reaction Rh(CH2CHCH2)3(g) + 5/2 SiH2Cl2(g) → RhSi(s) + 3 CH3CHCH2(g) + 3/2 SiCl2(g) + 2 HCl(g) by optB88-vdW//rev-vdW-DF2 (remark: this method missed its lab check, putting depositions too far uphill) → ZPE-uncorrected reaction energy (electronic energies only) 0.15 eV, ΔrG at 200 °C, pi = 1 bar for every gas -2.18 eV, ΔrG at 300 °C, pi = 1 bar for every gas -2.67 eV, ΔrG at 400 °C, pi = 1 bar for every gas -3.16 eV
reaction Ti(CH3CH(CH3)O)4(g) + 9/4 [Al(CH3)2Cl]2(g) → Al3Ti(s) + 3/2 AlCl3(g) + 4 CH3C(CH3)O(g) + 3 CH3CCH(g) + 19/2 H2(g) by RPBE//rev-vdW-DF2 (remark: this method missed its lab check, putting depositions too far uphill) → ZPE-uncorrected reaction energy (electronic energies only) 15.94 eV, ΔrG at 200 °C, pi = 1 bar for every gas 4.53 eV, ΔrG at 300 °C, pi = 1 bar for every gas 2.60 eV, ΔrG at 400 °C, pi = 1 bar for every gas 0.67 eV
reaction 2 Co(iPr-dad)2(g) + 9 AlH3(N(CH3)3)(g) → Co2Al9(s) + 9 N(CH3)3(g) + 12 C2H4(g) + 8 HCN(g) + 35/2 H2(g), iPr-dad: 1,4-diisopropyl-1,4-diazabutadiene by r2SCAN+rVV10//rev-vdW-DF2 (remark: this method missed its lab check, putting depositions too far uphill) → ZPE-uncorrected reaction energy (electronic energies only) 21.54 eV, ΔrG at 200 °C, pi = 1 bar for every gas -5.66 eV, ΔrG at 300 °C, pi = 1 bar for every gas -10.67 eV, ΔrG at 400 °C, pi = 1 bar for every gas -15.70 eV
the reaction MoOF4(g) + 2 H2O(g) → Mo(s) + 3/2 O2(g) + 4 HF(g) by r2SCAN+rVV10//rev-vdW-DF2 (remark: this method missed its lab check, putting depositions too far uphill) → ZPE-uncorrected reaction energy (electronic energies only) 8.70 eV, ΔrG at 200 °C, pi = 1 bar for every gas 6.97 eV, ΔrG at 300 °C, pi = 1 bar for every gas 6.64 eV, ΔrG at 400 °C, pi = 1 bar for every gas 6.31 eV
reaction 5 TaF5(g) + 37/4 SiHCl3(g) + 37/4 H2(g) → Ta5Si3(s) + 25/4 SiF4(g) + 111/4 HCl(g) by optB88-vdW//rev-vdW-DF2 (remark: this method missed its lab check, putting depositions too far uphill) → ZPE-uncorrected reaction energy (electronic energies only) 13.51 eV, ΔrG at 200 °C, pi = 1 bar for every gas 7.47 eV, ΔrG at 300 °C, pi = 1 bar for every gas 6.21 eV, ΔrG at 400 °C, pi = 1 bar for every gas 4.97 eV
reaction Rh(CH2CHCH2)(CO)2(g) + 1/2 CH3OH(g) → Rh(s) + CH3CHCH2(g) + 1/2 HCHO(g) + 2 CO(g) by RPBE//rev-vdW-DF2 (remark: this method missed its lab check, putting depositions too far uphill) → ZPE-uncorrected reaction energy (electronic energies only) 1.30 eV, ΔrG at 200 °C, pi = 1 bar for every gas -0.20 eV, ΔrG at 300 °C, pi = 1 bar for every gas -0.48 eV, ΔrG at 400 °C, pi = 1 bar for every gas -0.76 eV
reaction Ru(PF3)5(g) + 5/3 O3(g) → Ru(s) + 5 POF3(g) by r2SCAN+rVV10//rev-vdW-DF2 (remark: this method missed its lab check, putting depositions too far uphill) → ZPE-uncorrected reaction energy (electronic energies only) -15.12 eV, ΔrG at 200 °C, pi = 1 bar for every gas -16.60 eV, ΔrG at 300 °C, pi = 1 bar for every gas -16.90 eV, ΔrG at 400 °C, pi = 1 bar for every gas -17.18 eV
reaction Ti(N(CH3)2)4(g) + 7/2 [AlH(CH3)2]2(g) → TiAl2(s) + 4 Al(N(CH3)2)(CH3)2(g) + AlH2(CH3)(g) + 5 CH4(g) by rev-vdW-DF2 (remark: this method missed its lab check, putting depositions too far uphill) → ZPE-uncorrected reaction energy (electronic energies only) -1.29 eV, ΔrG at 200 °C, pi = 1 bar for every gas -4.32 eV, ΔrG at 300 °C, pi = 1 bar for every gas -4.99 eV, ΔrG at 400 °C, pi = 1 bar for every gas -5.64 eV